Simulation summary

1. calcium cyanamide (CaCN2) (#166), neutral Cu interstitial defect (Cu_i), cell size N_atoms = 32: r²SCAN maximum change in position of a host atom 0.151 Å
2. Sr3AsCl3 (#221), neutral Cl self-interstitial (Cl_i), cell size N_atoms = 28: GGA-PBEsol maximum change in position of a host atom 0.780 Å